HF adsorption on clean P4_2/mnm TiO2(110) (coverage 0.87 per nm², reacted: split into F (on Ti) and H (on O), 1 F-H bond opened) was studied in r2SCAN+rVV10, where its shortest F(adsorbate)-Ti(surface) bond length equals 1.78 angstrom and its shortest H(adsorbate)-O(surface) bond length equals 0.97 angstrom.
Within rev-vdW-DF2, BF3 on the bare (001) surface of TiSi2 in the C54 structure (associative (non-dissociative) adsorption at 0.64 nm⁻²) (remark: the thin slab distorts; the surface is metastable, as it has a lower form) is found to have a shortest F(adsorbate)-Ti(surface) bond length of 2.21 angstrom.
Within r2SCAN+rVV10, atomic F adsorbed on the clean TiN(100) surface (adsorbate surface density 0.86 × 10¹⁸ m⁻²) is found to have a shortest F(adsorbate)-Ti(surface) bond length of 1.82 angstrom.